Calculated properties

## nonpolar orthorhombic Pbcn polymorph of HfO2 at an Pr cation fraction of 12.5% and a compensating O-vacancy site fraction of 3.12%, fully relaxed, single Hf28Pr4O62 SQS
r²SCAN+rVV10 results
mean net Bader charge of Pr: 2.22 e
mean net Bader charge of Hf: 2.72 e
mean net Bader charge of O: -1.37 e